Calculated properties

Crystal	Symmetry	System	Theory	Remark	Result	lab value
NaLaTi2O6	I-42m	-	DFT (PBEsol)	-	lattice constant a 5.405 Å; lattice constant c 7.797 Å; density 5.156 g/cm³; mean distance to the nearest neighbour 2.055 Å; shortest distance from Ti to its first shell of neighbours 1.947 Å; longest distance from Ti to its first shell of neighbours 1.949 Å	-
Ga2PSb	R3m	-0.5% biaxial strain in the (0001) plane	DFT (PBE)	-	lattice constant a 4.125 Å; lattice constant c 20.43 Å; density 4.833 g/cm³; mean distance to the nearest neighbour 2.460 Å; shortest distance from P to its first shell of neighbours 2.379 Å; longest distance from P to its first shell of neighbours 2.487 Å	-
Hg2Zn3SeTe4	Imm2	+3% biaxial strain in the (001) plane	DFT-LDA	-	lattice constant a 4.434 Å; lattice constant b 4.452 Å; lattice constant c 29.29 Å; density 6.815 g/cm³; mean distance to the nearest neighbour 2.635 Å; shortest distance from Zn to its first shell of neighbours 2.501 Å	-
Sr2ZrSnO6	P4/m	-	DFT (PBEsol)	-	lattice constant a 5.699 Å; lattice constant c 4.147 Å; density 5.931 g/cm³; mean distance to the nearest neighbour 2.169 Å; shortest distance from Sn to its first shell of neighbours 2.047 Å; longest distance from Sn to its first shell of neighbours 2.073 Å	-
TiWO2	P-6	-	DFT (PBE)	-	lattice constant a 4.829 Å; lattice constant c 6.602 Å; density 9.853 g/cm³; mean distance to the nearest neighbour 2.037 Å	-
cubic Mo3Ni	Pm-3m, cubic	-	DFT (PBEsol)	-	lattice constant a 3.830 Å; density 10.25 g/cm³; mean distance to the nearest neighbour 2.708 Å	-
tetragonal ordered Li2TiSi0.5Ge0.5O5	P-4m2, tetragonal	-	DFT (PBEsol)	-	lattice constant a 6.517 Å; lattice constant c 4.409 Å; density 3.406 g/cm³; mean distance to the nearest neighbour 1.776 Å	-
orthorhombic CoNiGe2	Pmc2_1, orthorhombic	-	DFT (PBE)	-	lattice constant a 3.424 Å; lattice constant b 5.943 Å; lattice constant c 5.306 Å; density 8.087 g/cm³; mean distance to the nearest neighbour 2.344 Å; shortest distance from Co to its first shell of neighbours 2.339 Å	-
hexagonal InGa2N3	P6_3mc, hexagonal	-	DFT (PBE)	-	lattice constant a 3.336 Å; lattice constant c 16.40 Å; density 6.226 g/cm³; mean distance to the nearest neighbour 1.993 Å	-
cubic LiIn	Fd-3m, cubic	-	DFT (PBEsol)	-	lattice constant a 6.772 Å; density 5.209 g/cm³; mean distance to the nearest neighbour 2.932 Å	a = 6.786 Å (NaTl type, 300 K), density 5.158 g/cm³ (single crystal, 293 K)
rhombohedral ordered GaP0.4As0.6	R3m, rhombohedral	ε_biax = -4.5% in the (0001) plane	DFT (PBEsol)	-	lattice constant a 3.762 Å; lattice constant c 49.31 Å; density 5.238 g/cm³; mean distance to the nearest neighbour 2.345 Å; shortest distance from As to its first shell of neighbours 2.365 Å; longest distance from As to its first shell of neighbours 2.437 Å	-
trigonal In2AlP2As	P3m1, trigonal	P = 0.5 GPa	DFT (PBE)	-	lattice constant a 4.150 Å; lattice constant c 10.15 Å; density 4.316 g/cm³; mean distance to the nearest neighbour 2.487 Å; shortest distance from Al to its first shell of neighbours 2.368 Å; longest distance from Al to its first shell of neighbours 2.516 Å	-
rhombohedral ScGa2AlO6	R3, rhombohedral	-	DFT (PBE)	-	lattice constant a 5.093 Å; lattice constant c 13.58 Å; density 5.018 g/cm³; mean distance to the nearest neighbour 1.942 Å; shortest distance from Sc to its first shell of neighbours 2.045 Å; longest distance from Sc to its first shell of neighbours 2.204 Å	-
orthorhombic ZnGa2S2Se2	Cmm2, orthorhombic	-	DFT-LDA	doubtful	lattice constant a 7.359 Å; mean distance from the Ga site to its 4 nearest neighbours 2.344 Å	-
trigonal Ga3AlN3P	P3m1, trigonal	-	DFT (PBE)	-	lattice constant a 3.361 Å; lattice constant c 11.17 Å; density 4.696 g/cm³; mean distance to the nearest neighbour 1.995 Å	-
tetragonal CuAgGa2Se4	I-4, tetragonal	-	r2SCAN meta-GGA	-	lattice constant a 5.785 Å; lattice constant c 11.15 Å; density 5.578 g/cm³; mean distance to the nearest neighbour 2.451 Å	-
tetragonal MnFePdNi5	P4/mmm, tetragonal	ε_biax = -0.75% in the (001) plane	DFT (PBEsol)	-	lattice constant a 3.551 Å; lattice constant c 7.145 Å; density 9.412 g/cm³; mean distance to the nearest neighbour 2.493 Å; shortest distance from Mn to its first shell of neighbours 2.487 Å; longest distance from Mn to its first shell of neighbours 2.511 Å	-
Ruddlesden–Popper K2NiF4	-	-	DFT (PBEsol)	-	lattice constant a 4.005 Å; lattice constant c 12.94 Å; density 3.405 g/cm³; mean distance to the nearest neighbour 2.172 Å; shortest distance from F to its first shell of neighbours 1.996 Å; longest distance from F to its first shell of neighbours 2.003 Å	a = 4.012, c = 13.076 Å (K2NiF4 type)
MgZnSnO4	Imma	+3% biaxial strain in the (001) plane	DFT (PBEsol)	-	lattice constant a 6.235 Å; lattice constant b 6.425 Å; lattice constant c 8.360 Å; density 5.402 g/cm³; mean distance to the nearest neighbour 2.039 Å; shortest distance from Zn to its first shell of neighbours 2.124 Å	-
hexagonal CoAg	P-6m2, hexagonal	magnetic ordering: ferromagnetic	DFT (PBEsol)	-	lattice constant a 2.668 Å; lattice constant c 4.469 Å; density 10.06 g/cm³; mean distance to the nearest neighbour 2.668 Å	-
rhombohedral MoAsI	R3m, rhombohedral	under uniaxial strain of +1% in the [1-100] direction	PBE+D3(BJ)	-	lattice constant a 3.428 Å; lattice constant c 19.01 Å; density 7.714 g/cm³; mean distance to the nearest neighbour 2.621 Å; shortest distance from As to its first shell of neighbours 2.553 Å; longest distance from As to its first shell of neighbours 2.559 Å	-
orthorhombic HfTi2NbN4	Pmm2, orthorhombic	-	DFT (PBE)	-	lattice constant a 3.081 Å; lattice constant b 4.390 Å; lattice constant c 6.196 Å; density 8.385 g/cm³; mean distance to the nearest neighbour 2.148 Å; shortest distance from Nb to its first shell of neighbours 2.184 Å	-
orthorhombic VMn5P4	Cmc2_1, orthorhombic	-	DFT (PBE)	-	lattice constant a 3.386 Å; lattice constant b 12.41 Å; lattice constant c 11.73 Å	-
rutile WO2	-	ε_biax = +2.4% in the (001) plane	DFT (PBEsol)	-	lattice constant a 5.086 Å; lattice constant c 2.643 Å; density 10.49 g/cm³; mean distance to the nearest neighbour 2.011 Å; shortest distance from O to its first shell of neighbours 2.011 Å; longest distance from O to its first shell of neighbours 2.064 Å	unstrained WO2 (monoclinic, P21/c): density 10.8 g/cm³ (298 K)